{"compound": "CH5ClNO3PZn", "space_group": "P2_1/c, no. 14", "method": "r2SCAN+rVV10", "electric field gradient V_zz at N [×10²¹ V/m²]": 2.27, "η_Q(N)": 0.43, "N NQCC (absolute value) [MHz]": 1.12, "highest ν_NQR(N) [MHz]": 0.961, "electric field gradient V_zz at Zn [×10²¹ V/m²]": 2.10, "η_Q(Zn)": 0.80}
{"compound": "LiPaNi4", "space_group": "F-43m, no. 216", "method": "DFT (r2SCAN)", "electric field gradient V_zz at Li [×10²¹ V/m²]": 0.00, "electric field gradient V_zz at Pa [×10²¹ V/m²]": 0.00, "electric field gradient V_zz at Ni [×10²¹ V/m²]": -5.62, "η_Q(Ni)": 0.00, "Ni NQCC (absolute value) [MHz]": 22.0, "highest ν_NQR(Ni) [MHz]": 11.0}
{"compound": "CsNaPuCl6", "space_group": "P-31c, no. 163", "method": "r2SCAN+U", "electric field gradient V_zz at Cs [×10²¹ V/m²]": -3.78, "η_Q(Cs)": 0.22, "Cs NQCC (absolute value) [MHz]": 0.314, "highest ν_NQR(Cs) [MHz]": 0.067, "electric field gradient V_zz at Na [×10²¹ V/m²]": 0.161, "η_Q(Na)": 0.79}
{"compound": "Y5ScIn4", "space_group": "P4/mmm, no. 123", "method": "DFT (r2SCAN)", "electric field gradient V_zz at Sc [×10²¹ V/m²]": 2.58, "η_Q(Sc)": 0.00, "Sc NQCC (absolute value) [MHz]": 13.7, "highest ν_NQR(Sc) [MHz]": 2.94}
{"compound": "AgGa6Al3", "space_group": "Cmc21", "method": "DFT (r2SCAN)", "electric field gradient V_zz at Ag [×10²¹ V/m²]": -4.09, "η_Q(Ag)": 0.14}
{"compound": "La4Cu4O4SeS3", "space_group": "P4mm, no. 99", "method": "DFT (r2SCAN)", "electric field gradient V_zz at Cu [×10²¹ V/m²]": 1.15, "η_Q(Cu)": 0.59, "Cu NQCC (absolute value) [MHz]": 6.13, "highest ν_NQR(Cu) [MHz]": 3.24, "electric field gradient V_zz at O [×10²¹ V/m²]": 0.86, "η_Q(O)": 0.07}
{"compound": "Pt3Zn2Ga", "space_group": "Cmmm, no. 65", "method": "DFT (r2SCAN)", "electric field gradient V_zz at Ga [×10²¹ V/m²]": -3.58, "η_Q(Ga)": 0.45, "Ga NQCC (absolute value) [MHz]": 14.8, "highest ν_NQR(Ga) [MHz]": 7.64}
{"compound": "Ni5Ga2Al", "space_group": "Cmmm, no. 65", "method": "DFT (r2SCAN)", "electric field gradient V_zz at Ga [×10²¹ V/m²]": 0.93, "η_Q(Ga)": 0.97, "Ga NQCC (absolute value) [MHz]": 3.86, "highest ν_NQR(Ga) [MHz]": 2.21, "electric field gradient V_zz at Al [×10²¹ V/m²]": 2.05, "η_Q(Al)": 0.54}